Computed values

5-cation-layer free-standing (111) slab of cubic P-43m HfO₂, per face and per 44 Å² cell: 2 O exchanged, each for 2 F | r2SCAN+rVV10 (remark: not checked against measurements; the film left that phase as it relaxed, and what it became depends on the search) | average Bader charge per cation in cation layer 1 from each surface, both sides averaged: 2.68 e | average Bader charge per cation in cation layer 2 from each surface, both sides averaged: 2.66 e | average Bader charge per cation in cation layer 3 from each surface, both sides averaged: 2.66 e
free-standing Hf₀.₅Zr₀.₅O₂ slab (parent phase: tetragonal P42/nmc, orientation: (100), cation layers: 8), 3.6 x 3.6 x 5.2 Å reference cell for hkl, interleaved Hf and Zr planes, top and bottom surfaces each with 1 H₂O adsorbed per 37 Å² cell | r2SCAN+rVV10 (remark: not checked against measurements; it may have no barrier to the lower form; sensitive to the arrangement of H; only metastable) | mean cation Bader charge QB in cation layer 1 from the higher-vacuum-level side: 2.63 e | mean cation Bader charge QB in cation layer 2 from the higher-vacuum-level side: 2.66 e | mean cation Bader charge QB in cation layer 3 from the higher-vacuum-level side: 2.68 e | mean cation Bader charge QB in cation layer 4 from the higher-vacuum-level side: 2.68 e | mean cation Bader charge QB in cation layer 5 from the higher-vacuum-level side: 2.69 e | mean cation Bader charge QB in cation layer 6 from the higher-vacuum-level side: 2.67 e
a free-standing (100) film of 6 cation layers cut from monoclinic (P21/c) ZrO2, with 2 HF taken up on each face per 28 Å² cell | r2SCAN+rVV10 (remark: not checked against measurements) | average Bader charge per cation in cation layer 1 from each surface, both sides averaged: 2.72 e | average Bader charge per cation in cation layer 2 from each surface, both sides averaged: 2.68 e | average Bader charge per cation in cation layer 3 from each surface, both sides averaged: 2.67 e